First-principles data

Q: What does PET-OMAD-S (machine-learned potential) give for LiBaSr3B3N6 (space group R-3m)?
A: The volume per atom is 14.9 Å³/atom.

Task: estimate the LDA result for a (10-10) slab of hexagonal MgYAl (space group #189) (film thickness 6.3 Å).
Answer: DOS within ~0.2 eV of EF 1.031 states/eV per atom

Task: estimate the LDA result for the (100) surface of InBi (space group P4/nmm) (4.9 Å film) (remark: doubtful: it includes the strain energy of another functional's geometry).
Answer: specific surface energy 0.48 J/m²

Q: What does PET-OMat-S+D3(BJ) (machine-learned potential) give for a neutral In vacancy (site 2 of 2) in InSbSTe2 (space group P1) (30-atom cell, from the pure elements)?
A: The ΔEf is 1.87 eV.

Task: estimate the PET-OMat-S (machine-learned potential) result for a neutral Ga interstitial in La3CoGa3Ge2 (space group P31m) (27-atom cell, from the pure elements).
Answer: ΔEf 0.56 eV

Q: What does HSE06 give for orthorhombic B4PN3 (space group #44)?
A: The mh* (harmonic average over directions) is 0.765 m_e.

Q: What does PBEsol give for orthorhombic Al4Se4TeS (space group #25)?
A: The ΔEf is -0.76 eV per atom.

Task: estimate the SOGGA result for RuPt2Au (space group R-3m).
Answer: DOS within ~0.2 eV of EF 1.058 states/eV per atom and mean Fermi speed 4.149 10⁵ m/s